Calculations on defect complex of C_O and H near the interface of amorphous SiO₂ on amorphous InGaZnO₄ (at a depth of 1.2 Å in amorphous SiO₂ from interface 1) with DFT (r2SCAN) (remark: one site in one model; one charge is only metastable; the passivant doesn't stay bonded at the defect; a nearby site is lower; a lower state of another sort isn't counted; includes a wider rearrangement of the stack; an unsure charge correction; its depth differs with its charge; the same calculation in HSE06 missed its lab check) yield a (+3/+2) charge transition level above the a-InGaZnO₄ VBM of 2.27 eV.